CaLiP in P-6m2 | PET-OMat-S (machine-learned potential) | VRH shear modulus G: 29.13 GPa | VRH Young's modulus: 72.26 GPa | elastic modulus C$_{11}$: 108.0 GPa | elastic modulus C$_{12}$: 35.27 GPa | elastic modulus C$_{13}$: 9.41 GPa | elastic modulus C$_{33}$: 97.40 GPa
AsCaN in P2$_{1}$/m | DFT (PBEsol) | VRH shear modulus G: 35.51 GPa | VRH Young's modulus: 90.25 GPa | Hill-averaged Poisson ratio: 0.271 | polycrystalline P-wave velocity: 5.331 km/s | shear sound speed (polycrystalline): 2.989 km/s | Debye temperature derived from elastic moduli: 378.1 K
AgRh$_{2}$Sc in P4/mmm | PET-OMat-S (machine-learned potential) | VRH shear modulus G: 56.77 GPa | VRH Young's modulus: 150.3 GPa | elastic modulus C$_{11}$: 199.3 GPa | elastic modulus C$_{12}$: 102.2 GPa | elastic modulus C$_{13}$: 124.0 GPa | elastic modulus C$_{33}$: 183.9 GPa
Mg$_{7}$S$_{3}$Te$_{4}$ in Imm2 | DFT (PBEsol) | VRH shear modulus G: 13.81 GPa | VRH Young's modulus: 37.34 GPa | Hill-averaged Poisson ratio: 0.352 | polycrystalline P-wave velocity: 4.292 km/s | shear sound speed (polycrystalline): 2.053 km/s
Ca$_{3}$F$_{2}$Sn in Cmcm | PET-MAD-S 1.6 (machine-learned potential) | VRH shear modulus G: 26.16 GPa | VRH Young's modulus: 64.79 GPa | Hill-averaged Poisson ratio: 0.238 | polycrystalline P-wave velocity: 4.796 km/s | shear sound speed (polycrystalline): 2.812 km/s | Debye temperature derived from elastic moduli: 325.6 K
Hf$_{3}$O$_{8}$Sn in P-43m | DFT (r2SCAN) | VRH shear modulus G: 48.02 GPa | VRH Young's modulus: 135.2 GPa | elastic modulus C$_{11}$: 353.7 GPa | elastic modulus C$_{12}$: 191.4 GPa | elastic modulus C$_{44}$: 33.33 GPa
Al$_{2}$Ga$_{3}$N$_{2}$P$_{3}$ in I-4m2 | PET-MAD-S 1.6 (machine-learned potential) | VRH shear modulus G: 68.67 GPa | VRH Young's modulus: 170.8 GPa | elastic modulus C$_{11}$: 214.5 GPa | elastic modulus C$_{12}$: 37.92 GPa | elastic modulus C$_{13}$: 81.56 GPa | elastic modulus C$_{33}$: 169.3 GPa
TaNb5AsP5 in Imm2 | MACE-MPA-0 (machine-learned potential) | VRH shear modulus G: 109.1 GPa | VRH Young's modulus: 277.7 GPa | Hill-averaged Poisson ratio: 0.272 | polycrystalline P-wave velocity: 6.756 km/s | shear sound speed (polycrystalline): 3.780 km/s | Debye temperature derived from elastic moduli: 498.6 K
HfMoN$_{2}$Zr in R3m | PET-OMAD-S (machine-learned potential) | VRH shear modulus G: 79.58 GPa | VRH Young's modulus: 214.2 GPa | elastic modulus C$_{11}$: 387.9 GPa | elastic modulus C$_{12}$: 122.0 GPa | elastic modulus C$_{13}$: 170.3 GPa | elastic modulus C$_{33}$: 387.0 GPa
Ag$_{2}$CuZr in I4/mmm | SevenNet-l3i5 (machine-learned potential) | VRH shear modulus G: 27.49 GPa | VRH Young's modulus: 76.42 GPa | elastic modulus C$_{11}$: 137.3 GPa | elastic modulus C$_{12}$: 103.5 GPa | elastic modulus C$_{13}$: 107.0 GPa | elastic modulus C$_{33}$: 132.9 GPa
Al$_{4}$Mg in I4/m | MACE-MPA-0 (machine-learned potential) | VRH shear modulus G: 25.88 GPa | VRH Young's modulus: 69.36 GPa | elastic modulus C$_{11}$: 104.1 GPa | elastic modulus C$_{12}$: 52.69 GPa | elastic modulus C$_{13}$: 58.55 GPa | elastic modulus C$_{33}$: 102.6 GPa
AlLa$_{2}$Si in Pmc2$_{1}$ | MACE-MPA-0 (machine-learned potential) | VRH shear modulus G: 30.35 GPa | VRH Young's modulus: 75.17 GPa | Hill-averaged Poisson ratio: 0.238 | polycrystalline P-wave velocity: 4.159 km/s | shear sound speed (polycrystalline): 2.438 km/s | Debye temperature derived from elastic moduli: 268.0 K
Ag$_{2}$CdMgSc$_{2}$Te$_{6}$ in P1 | DFT (PBEsol) | VRH shear modulus G: 7.18 GPa | VRH Young's modulus: 20.38 GPa | highest Γ-point phonon frequency of the simulation cell: 252.0 cm-1 | mixing energy relative to MgAgScTe$_{3}$ and CdAgScTe$_{3}$ in the Cm structure: 0.271 meV per atom | Hill-averaged Poisson ratio: 0.420 | polycrystalline P-wave velocity: 3.205 km/s
Al$_{3}$As$_{3}$Ga$_{2}$Sb$_{2}$ in Cm | PET-OMAD-S (machine-learned potential) | VRH shear modulus G: 33.24 GPa | VRH Young's modulus: 83.84 GPa | highest Γ-point phonon frequency of the simulation cell: 344.8 cm-1 | mixing energy relative to Al$_{5}$Sb$_{2}$As$_{3}$ and Ga$_{5}$Sb$_{2}$As$_{3}$ in the Cm structure: -10.36 meV per atom | Hill-averaged Poisson ratio: 0.261 | hardness (Vickers, empirical estimate): 5.019 GPa
Hf4SiC2S in P-6m2 | PET-OMat-S (machine-learned potential) | VRH shear modulus G: 104.4 GPa | VRH Young's modulus: 258.2 GPa | elastic modulus C$_{11}$: 279.5 GPa | elastic modulus C$_{12}$: 93.25 GPa | elastic modulus C$_{13}$: 105.9 GPa | elastic modulus C$_{33}$: 305.3 GPa
HgSTe$_{2}$Zn$_{2}$ in Imm2 | DFT (PBEsol) | VRH shear modulus G: 20.72 GPa | VRH Young's modulus: 55.05 GPa | Hill-averaged Poisson ratio: 0.328 | polycrystalline P-wave velocity: 3.565 km/s | shear sound speed (polycrystalline): 1.803 km/s